DFT results

| Crystal | Symmetry | System | Theory | Remark | Result |
|---|---|---|---|---|---|
| TiVO4 | Cmmm | neutral Ti vacancy, 24-atom cell | DFT-PBEsol | doubtful: the average over energy may be far from the value at the Fermi level itself, and can even change the other way | density of states within about 0.4 eV of the Fermi energy 0.044 states/eV per atom |
| CsCl-type RuSi | Pm$\bar{3}$m, No. 221 | Ga substitutional on Si (GaSi), 1 in 16 | DFT-PBE | - | density of states within about 0.4 eV of the Fermi energy 0.160 states/eV per atom |
| Fe3CoPdNi | P4mm | Al substituting for Fe (site 5 of 6), 16.7% Al | DFT (LDA) | - | density of states within about 0.4 eV of the Fermi energy 0.991 states/eV per atom; spin polarization P close to the Fermi level -41.26 %; M$_{tot}$ per cell 17.26 Bohr magnetons; largest local spin magnetic moment μ$_{spin}$ 2.790 Bohr magnetons |
| La2Zn6Sn3 | P-62m | - | vdW-DF2 | - | density of states within about 0.4 eV of the Fermi energy 0.364 states/eV per atom |